Within ωB97M-V/SMD//B3LYP-D4 with no outer waters and a literature proton hydration energy, the aqueous equilibrium [Au(C2H8N2)(H2O)2]³⁺ ⇌ [Au(C2H8N2)(OH)(H2O)]²⁺ + H⁺ (ligand, in any protonation state: ethylenediamine) (remark: this method missed its lab check; the method's mean absolute error on like measurements is 4.1 log units) is found to have a pKa at 25 °C of -11.2 and a standard Gibbs energy of reaction at 25 °C of -63.9 kJ/mol. Within HISS, an O vacancy holding one H in amorphous In2O3 (in cells of 150 atoms) (mean over sites) (remark: a learned potential made the glass; not checked against measurements; only 5 of 12 sites gave a value; in r2SCAN it would probably ionise first at some sites) is found to have a lowest single-hop barrier (charge +1, from H on metal to a hydroxyl) of 1.35 eV. Within HSE06, Be_Ga-Li_i in beta-Ga2O3 (space group C2/m) (charge +1, spin 1/2, on the Ga site with 4 O at a mean 1.84 Å, about Cs symmetry, nucleus: O with 4 Ga at 1.89 to 2.11 Å, 2.63 Å from the atom with the most spin, mean of 2 alike) is found to have a net p spin on the atom (in its PAW sphere) of 0.039 electrons. The (312) surface plane of W (space group Im-3m) (stepped surface with (211) terraces, unreconstructed) was studied in RPBE on rescaled PBEsol geometries (remark: not checked against measurements), where its work function equals 4.28 eV. Experimentally, W (bcc, Im-3m) has a work function of 4.55 eV. Within HSE06 at r2SCAN's lattice, F_O-Si_Y in cubic Y2O3 (charge -2, C1 symmetry, local vibrational mode: the 2nd highest of 2 found about its light atoms, mainly a stretch of O-Si) (remark: its lab check passed, but had no case like this; the structure may be metastable in r2SCAN; may lie within the host's longitudinal optical band) is found to have a harmonic wavenumber of 637 cm-1. The reaction N-H* + ZnEt2 → N-ZnEt* + C2H6 (first ligand exchange) on TiN(111) capped by a complete NH layer occupying the next N layer's sites (periodic surface cell, 0.93 nm²) was studied in r2SCAN+rVV10, where its H-C distance at the transition state (a bond that the reaction forms) equals 1.47 Å, its Zn-N distance at the transition state (a bond that the reaction forms) equals 2.95 Å, its N-H distance at the transition state (a bond that the reaction breaks) equals 1.24 Å, its Zn-C distance at the transition state (a bond that the reaction breaks) equals 2.23 Å and its lower bound on the transition state's imaginary frequency equals 985 cm-1. Rh_Hf in hafnium zirconium oxide (HfZrO4) (space group Pc) (polar orthorhombic phase, Hf and Zr in alternate (001) planes, charge 0, spin 1/2, about C1 symmetry, nucleus: O with 1 Rh at 2.07 Å, 2 Zr at 2.13 to 2.25 Å and 1 Hf at 2.35 Å, 2.07 Å from the atom with the most spin) was studied in PBEsol on HSE06 geometries, where its isotropic ¹⁷O hyperfine coupling a equals -18.9 MHz, its axial ¹⁷O hyperfine coupling b (A∥ = a + 2b) equals -15.1 MHz, its quadrupole coupling eQVzz/h of ¹⁷O equals -4.36 MHz and its net spin on the atom (in its Voronoi cell) equals 0.095 electrons. a Pca2_1 Hf0.5Zr0.5O2 (010) slab in vacuum (6 cation layers) (polar axis c, Hf and Zr in alternate planes, 2×1 cell, bare, doped with 2 La for Hf and 1 O vacancy per 53 Å² cell, dopants in the second cation layer) was studied in r2SCAN+rVV10 (remark: this method missed its lab check; includes a move of the O vacancy to the surface; the doped film is only metastable with the dopants in the middle), where its segregation energy from the film's middle (negative if favorable) equals -0.040 eV per La. carbon interstitial in an asymmetric Σ27 CSL boundary of fcc iridium, misorientation angle 35.4°, boundary planes (1 -4 1)/(-11 -4 5) (MLFF-screened site, rank 47 out of 148 counting from the most stable, areal solute concentration 1.06 atoms/nm²) was studied in r2SCAN + Landauer transport (remark: this method missed its lab check on pure metals' clean boundaries), where its specific resistance added to the clean boundary's equals 0.059 fΩ m², its specific resistance equals 0.681 fΩ m², its mean electron reflection probability (incident from the (1 -4 1) grain) equals 58.5 %, its mean electron reflection probability (incident from the (-11 -4 5) grain) equals 57.7 % and its Landauer conductance per area equals 0.8531 ×10¹⁵ S/m². Within HISS, an In dangling bond with two As and two O back-bonds close to the interface between Al2O3 and the In-terminated InAs(001) surface (1.0 Å into the InAs from interface 1, the upper cation-terminated (001) face of InAs against Al2O3, total charge +1, reaction: In-H + H on an anion → bare In + H2) (remark: one path at one site in one model; may include a change elsewhere in the stack; not checked against measurements) is found to have a reverse barrier of 0.84 eV. F_O-Y_Zr in monoclinic ZrO2 (space group P2_1/c) (defect charge 0, O site with CN = 3, host d(O–Zr) = 2.05–2.16 Å) was studied in r²SCAN (remark: such values missed their lab check), where its initial-state O 1s binding-energy shift from the perfect crystal (one atom 3.4 Å from the defect's centre, the lower in value of 2 sorts there) equals -0.06 eV, its initial-state O 1s binding-energy shift from the perfect crystal (one atom 3.4 Å from the defect's centre, the higher in value of 2 sorts there) equals 0.05 eV, its initial-state O 1s binding-energy shift from the perfect crystal (mean over 2 atoms 3.6 Å from the defect's centre, the lower in value of 2 sorts there) equals 0.04 eV, its initial-state O 1s binding-energy shift from the perfect crystal (one atom 3.6 Å from the defect's centre, the higher in value of 2 sorts there) equals 0.09 eV, its initial-state O 1s binding-energy shift from the perfect crystal (one atom 4.8 Å from the defect's centre) equals 0.19 eV and its initial-state O 1s binding-energy shift from the perfect crystal (one atom 5.1 Å from the defect's centre) equals 0.21 eV. the second transition state in the aqueous oxidation of the Si-P bond of SiH2(OH)-PH2 (a cluster model of phosphorus-doped silicon) by H2O2 with HCl (3 further explicit waters, etchant at 1 mol/L, its parts already together, multistep oxidation; at this point: P-O forms, Si-P breaks, O-O breaks and H transfer) was studied in B3LYP-D4/C-PCM, where its Si-P distance (bond to the leaving group) equals 2.383 Å and its magnitude of the imaginary frequency equals 415 cm-1. Within r2SCAN+rVV10, an N atom (in Cl3H2NW; bonded to 2 H and W) of the adsorbed product of the step O-WCl4* + NH3 → O-WCl3(NH2)* + HCl (earlier: WCl5 binds at O-H and loses Cl as HCl) on hydroxylated α-cristobalite SiO2(101) (single silanols, 4.9 OH/nm²) (coverage 0.61 × 10¹⁴ cm⁻²) (remark: the product may have lower forms) is found to have a bond length N-H of 1.01 Å, a bond length N-W of 1.89 Å and a height above the adsorbate-free surface's top heavy atom of 2.6 Å. Within BEEF-vdW on rescaled rev-vdW-DF2 geometries, Si-terminated C49-TiSi2(021) with one Ti atom 4.5 Å below the surface replaced by Ni (a < c < b, off-site Ni after relaxation) (remark: the same calculation in rev-vdW-DF2 missed its lab check on pure metals; the real surface would probably be partly covered by its own adatoms) is found to have a substitution energy (Ni taken from ferromagnetic solid Ni, Ti returned to solid Ti) of 2.50 eV. The reaction Ga-O + NH3 → Ga-NH2 + H-O of one molecule with one Ga-O bond in amorphous InGaZnO4 (at one 2 Å bond picked for a low transition state, with the attacked Ga bonded to 5 O, and the leaving O to 2 Ga and 2 In at angles of 93°, 100° and 121° to the bond) was studied in PBE0-D3(BJ) on r2SCAN+rVV10 geometries (remark: barely checked against measurements; a learned potential made the glass; other bonds change too; probably about 0.2 eV too low, to judge by coupled cluster on molecules; the search is unsure in glasses with a metal; the attacked bond doesn't fully break), where its transition-state energy (relative to the free gas and the empty glass) equals 0.30 eV. Within RPBE on r2SCAN geometries, the recoil ejection of C from the surface of free-standing SLG (impulse to the outermost C atom at 25° from the outward normal along a random open azimuth, 3 C–C bonds to the surface, 3.91 nm² surface cell at 0 K) (remark: the same calculation in r2SCAN missed its lab check on differences between elements' cohesive energies; may be of another electronic state than r2SCAN's) is found to have a frozen-atom removal energy (to take neutral C far away with every atom frozen) of 14.99 eV. An O atom (neighbours In at 2.09 Å (which has 6 O), In at 2.19 Å (6 O), In at 2.25 Å (5 O); 2.56 Å from the defect) at interstitial H (charge -1; as H on metal; nearest metals In at 1.8 Å, In at 1.9 Å, Zn at 2.6 Å, In at 3.2 Å and Zn at 3.5 Å) in a-In-Zn-O (cation ratio In:Zn = 2:1) was studied in HSE06 ΔSCF on r2SCAN geometries (remark: not checked against measurements; a learned potential made the glass; usually not the lowest form at this charge; without the cell's charged background, about 0.2 eV higher per unit of positive charge), where its core-level O 1s binding-energy shift (relative to its element's mean in the defect-free film) equals -1.04 eV. Within r²SCAN, Ta at the coincidence boundary between Cu (111) and 3C-SiC (-1-1-1) terminated by C (Γ = 1/0.72 atoms/nm², 13:9 interface supercell, twisted by 13.9°, SiC lattice strained -1.4% and -1.4%) (remark: this method missed its lab check; an idealized interface, with no sites tried inside the SiC; includes a transfer of charge that parted faces wouldn't have) is found to have a Rice-Wang change in the work of separation per solute atom (negative if embrittling) (solute on the SiC fracture surface) of -0.78 eV and a change in the work of separation per area (solute on the SiC fracture surface) of -0.17 J/m². Within DD-PBE0 on HSE06 geometries, Be_B-H_i in cubic BN (charge -1, spin 1/2, about C3v symmetry, nucleus: N with 4 B at 1.56 to 1.58 Å, 3.09 Å from the atom with the most spin, mean of 3 alike) (remark: this charge is never the stable one) is found to have an isotropic ¹⁴N hyperfine coupling a of 8.12 MHz, an axial ¹⁴N hyperfine coupling b (A∥ = a + 2b) of 0.21 MHz, a quadrupole coupling eQVzz/h of ¹⁴N of -0.06 MHz and a net spin on the atom (in its Voronoi cell) of 0.004 electrons. Within ωB97M-V//ωB97X-D3(BJ), the vapor-phase conversion of Ru(PF3)4 into RuHCl(PF3)4 via HCl oxidative addition (remark: this method missed its lab check on transition metals' reaction enthalpies) is found to have a reaction enthalpy at 298 K of -187.6 kJ/mol, a Gibbs energy of reaction at 100 °C and 1 bar of -129.7 kJ/mol, a Gibbs energy of reaction at 200 °C and 1 bar of -113.8 kJ/mol, a Gibbs energy of reaction at 300 °C and 1 bar of -98.0 kJ/mol and a Gibbs energy of reaction at 400 °C and 1 bar of -82.3 kJ/mol. A Ga atom (bonded to 4 O; 2.46 Å from the defect) at interstitial H (charge -1; as a hydroxyl; nearest metals Ga at 2.5 Å, Ga at 2.8 Å, Ga at 2.8 Å, Ga at 2.8 Å and Zn at 3.2 Å) in a-Ga-Zn-O (cation ratio Ga:Zn = 5:1) was studied in LAK on r2SCAN geometries (remark: such values missed their lab check; a learned potential made the glass; metals trap two of the electrons), where its quadrupole coupling C_Q of ⁷¹Ga equals -22.5 MHz. A Cl atom (bonded to Hf, and to 3 Co of the surface; one of 2 alike) of intact adsorbed HfCp2Cl2 on uncovered (0001) face of cobalt (coverage 1.19 × 10¹⁴ cm⁻²) was studied in PBEsol ΔSCF on r2SCAN+rVV10 geometries (remark: its lab check passed, but had no case like this), where its core-level Cl 2p3/2 binding energy (from the Fermi level, calibrated to one measured line) equals 199.44 eV. Within r2SCAN with half a core hole, an O atom (of a hydroxyl; neighbours Ga at 1.88 Å (which has 4 O), In at 2.11 Å (4 O); H at 1.005 Å; 1.0 Å from the defect) at interstitial H (charge +1; as a hydroxyl; nearest metals Ga at 2.4 Å, Ga at 2.5 Å, In at 2.6 Å, Ga at 2.7 Å and In at 3.0 Å) in amorphous 1:2:1 indium-gallium-zinc oxide (broadening of 1 eV, energy axis shifted so the ZnO peak matches experiment) (remark: not checked against measurements; a learned potential made the glass) is found to have a peak cross-section of the O K-edge absorption (1st of 2 peaks) of 0.92 Mb and a peak cross-section of the O K-edge absorption (2nd of 2 peaks) of 1.44 Mb. an additional B atom in a-W2N (in one cell, at the highest saddle of the easiest endless path, with nearby atoms W 2.03, W 2.11, N 2.31, W 2.41, W 2.53 Å away) was studied in r²SCAN (remark: a learned potential made the glass; no mode is imaginary here, as the unstable one also moves the host), where its vibrational frequency of B in the fixed host (lowest of three modes) equals 216 cm⁻¹, its vibrational frequency of B in the fixed host (middle of three modes) equals 345 cm⁻¹ and its vibrational frequency of B in the fixed host (highest of three modes) equals 865 cm⁻¹.